DFT results

Q: What does rev-vdW-DF2 give for a free-standing 2D crystal of Cr2SbBr2I in No. 25 (layer number N = 1)?
A: The spin polarisation near the Fermi level is 85.08 % and the largest spin moment on one atom is 3.397 μB.

Task: estimate the DFT-LDA result for a sheet of AlVSe2Te2 in Pm (2 layers) (remark: doubtful).
Answer: spin polarisation near the Fermi level 32.36 %